| formula | symmetry | functional | density of states at the Fermi level [per eV per atom] |
|---|---|---|---|
| orthorhombic Au<sub>3</sub>Ag<sub>3</sub>Cu<sub>2</sub> | Immm | r2SCAN | 0.27 |
| tetragonal SnYBa | P4/nmm | r2SCAN | 0.11 |